DFT results

compound, symmetry, system, method, remark, result
ScAuAl, #190, relaxed using the r2SCAN functional, r²SCAN + SOC, -, Sharvin conductance per unit area through the (0001) plane 0.333 ×10¹⁵ S/m²; Sharvin conductance per unit area through the (10-10) plane 0.157 ×10¹⁵ S/m²; Sharvin conductance per unit area through the (11-20) plane 0.152 ×10¹⁵ S/m²; Sharvin conductance per unit area through the (10-11) plane 0.271 ×10¹⁵ S/m²
Zr₅Sn₄, #193, relaxed using the r2SCAN functional, HSE06, -, Sharvin conductance per unit area through the (0001) plane 0.405 ×10¹⁵ S/m²; Sharvin conductance per unit area through the (10-10) plane 0.258 ×10¹⁵ S/m²; Sharvin conductance per unit area through the (11-20) plane 0.261 ×10¹⁵ S/m²; Sharvin conductance per unit area through the (10-11) plane 0.374 ×10¹⁵ S/m²
HfVP, #62, "crystal structure from r2SCAN, cell edges b, a, c in order of increasing length", r²SCAN, -, Sharvin conductance per unit area through the (111) plane 0.322 ×10¹⁵ S/m²
LuNi₄As₂, #136, relaxed using the r2SCAN functional, PBEsol, -, Sharvin conductance per unit area through the (001) plane 0.562 ×10¹⁵ S/m²; Sharvin conductance per unit area through the (100) plane 0.340 ×10¹⁵ S/m²; Sharvin conductance per unit area through the (110) plane 0.353 ×10¹⁵ S/m²; Sharvin conductance per unit area through the (101) plane 0.527 ×10¹⁵ S/m²; Sharvin conductance per unit area through the (111) plane 0.503 ×10¹⁵ S/m²
Pd₂B, #58, "structure optimized with r2SCAN, axes chosen so that b > a > c", r²SCAN + SOC, -, Sharvin conductance per unit area through the (111) plane 0.553 ×10¹⁵ S/m²
La4C2Br5, Immm, "r2SCAN structure, axes a < b < c", HSE06, "without dispersion, so weakly bound layers or chains may lie too far apart", Sharvin conductance per unit area through the (111) plane 0.172 ×10¹⁵ S/m²
PtAg3, Pm-3m, r2SCAN structure, HSE06, -, Sharvin conductance per unit area through the (001) plane 0.692 ×10¹⁵ S/m²; Sharvin conductance per unit area through the (110) plane 0.730 ×10¹⁵ S/m²; Sharvin conductance per unit area through the (111) plane 0.718 ×10¹⁵ S/m²
A15 Mo₃Ir, -, -, TASK, not checked against measurements; the lattice has imaginary phonons at 295 K in one or more functionals, Sharvin conductance per unit area through the (001) plane 0.760 ×10¹⁵ S/m²; Sharvin conductance per unit area through the (110) plane 0.838 ×10¹⁵ S/m²; Sharvin conductance per unit area through the (111) plane 0.889 ×10¹⁵ S/m²; average Sharvin conductance per unit area over all plane orientations 0.838 ×10¹⁵ S/m²
Heusler LuNi2Sn, Fm-3m, r2SCAN structure, HSE06, -, Sharvin conductance per unit area through the (001) plane 0.528 ×10¹⁵ S/m²; Sharvin conductance per unit area through the (110) plane 0.574 ×10¹⁵ S/m²; Sharvin conductance per unit area through the (111) plane 0.596 ×10¹⁵ S/m²
Cu₃SbSe₄, #121, relaxed using the r2SCAN functional, HSE06, "its Fermi surface is small, so slight doping could change this greatly", Sharvin conductance per unit area through the (001) plane 0.0150 ×10¹⁵ S/m²; Sharvin conductance per unit area through the (100) plane 0.0168 ×10¹⁵ S/m²; Sharvin conductance per unit area through the (110) plane 0.0171 ×10¹⁵ S/m²; Sharvin conductance per unit area through the (101) plane 0.0167 ×10¹⁵ S/m²; Sharvin conductance per unit area through the (111) plane 0.0168 ×10¹⁵ S/m²
La₂Ni₂Zn, #71, "r2SCAN-relaxed structure, a < b < c", r²SCAN, -, Sharvin conductance per unit area through the (111) plane 0.504 ×10¹⁵ S/m²
BaIr₂B₂, #139, relaxed using the r2SCAN functional, r²SCAN, -, Sharvin conductance per unit area through the (001) plane 0.201 ×10¹⁵ S/m²; Sharvin conductance per unit area through the (100) plane 0.291 ×10¹⁵ S/m²; Sharvin conductance per unit area through the (110) plane 0.312 ×10¹⁵ S/m²; Sharvin conductance per unit area through the (101) plane 0.286 ×10¹⁵ S/m²; Sharvin conductance per unit area through the (111) plane 0.307 ×10¹⁵ S/m²